DFT results

magnesium lanthanum palladium silicide (MgLaPd2Si) [I-4m2] (on the lattice of MgLaPd2Ga) was studied in DFT-PBEsol, where its density of states within about 0.2 eV of the Fermi level equals 0.731 states/eV per atom, its Drude plasma energy (mean over directions) equals 4.307 eV, its Drude plasma energy (in the basal plane) equals 4.670 eV, its Drude plasma energy (along c) equals 3.469 eV, its resistivity times mean free path, ρλ (mean over directions) equals 12.23 10⁻¹⁶ Ω m² and its resistivity times mean free path, ρλ (in the basal plane) equals 10.37 10⁻¹⁶ Ω m².

Within HSEsol, tin carbide (Sn7C) [P-43m] (+4.5% shear strain between [001] and [110]) is found to have a density of states within about 0.2 eV of the Fermi level of 0.174 states/eV per atom, an energy relative to the unstrained cell of 6.088 meV/atom and a shear stress of 1.544 GPa.